Calculated properties

At the r²SCAN level, V7Ge (Pm-3) shows a bulk elastic modulus of 194 GPa.
At the HSE06@PBE level, SrAs2O6 (P-31m) (at 7.5 gigapascals) shows a computed VBM–CBM gap of 5.9 eV.